According to LAK on r2SCAN geometries, an O atom (bonded to 3 In and 1 Zn at 2.09 to 2.35 Å) in a-InGaZnO4 obtained at a quenching rate of 270 K ps⁻¹ (quenched structure 5, no defects) (remark: such values missed their lab check; a learned potential made the glass) has a quadrupole coupling C_Q of ¹⁷O of -3.25 MHz.